DFT results

| Crystal | System | Theory | Remark | Core-level C 1s binding energy (from the vacuum level of the adsorbate-free surface, calibrated to one measured line) [eV] |
|---|---|---|---|---|
| α-cristobalite SiO2(101) with 2.4 OSiMe3 and 2.4 OH per nm² | surface C atom (bonded to 3 H, and to Cl of the adsorbate; 1.3 Å below the adsorbate-free surface's top heavy atom) beside reacted Cl2 (split into CH3Cl (with CH3 from the slab, with no bond to the surface) and Cl (on Si)), coverage 0.61 per nm² | r2SCAN ΔSCF on r2SCAN+rVV10 geometries | its lab check passed, but had no case like this; one of several forms of this termination; other products may be lower | 290.99 |